[r²SCAN] tetragonal TaZrN (space group P4/nmm): spectral bandwidth of optical hyperbolicity = 0.00 eV, metric chroma (C*) = 14, CIELAB L* = 78, redness (a*) = 0.00, b* = 14, minimum plasma frequency over polarization directions = 4.57 eV
[r²SCAN+DMFT at 600 K, paramagnetic, with an assumed rate for phonons] BiCo2O6 (space group P-31m) (remark: with mostly assumed scattering): electrical resistivity at 600 K from dynamical mean-field theory = 193 uOhm cm, thermopower at 600 K from DMFT = 42 μV/K
[r²SCAN, from the optical spectrum] CaCu5-type lanthanum pentanickel: Drude plasma frequency = 3.97 eV
[r²SCAN] La5IrS4 (space group I4/m), (110) surface: WF = 2.3 eV
[HSE] rhombohedral Al4B6O15 (space group R3): theoretical electronic band gap = 7.8 eV
[r²SCAN] monoclinic IrSnSe (space group P21/c): formation energy from the elements = -0.5 eV atom⁻¹
[the bands' velocities (r²SCAN, with PBEsol's spin-orbit correction)] trigonal Ta2HfC3 (space group P-3m1), spin-orbit: if heavy: unscreened free-carrier plasma energy (r2SCAN meta-GGA, any SOC correction included) = 6.14 eV
[r²SCAN] triclinic Ni3Fe4 (space group P-1): spectral bandwidth of optical hyperbolicity = 0.00 eV, metric chroma (C*) = 4, CIELAB L* = 82, redness (a*) = -2, b* = 3, minimum plasma frequency over polarization directions = 6.12 eV